First-principles data

At the DFT-r2SCAN level, PdBe₁₂ (I4/mmm) shows a volume of 8 Å³ per atom.
According to DFT-r2SCAN, Lu₃In (Pm3̄m) has a volume of 26 Å³ per atom.
At the DFT-r2SCAN level, BaMg2Au2 (I4/mmm) shows a volume of 25 Å³ per atom.
According to DFT-r2SCAN, Ti₂MoB₄ (Imm2) has a volume of 10 Å³ per atom.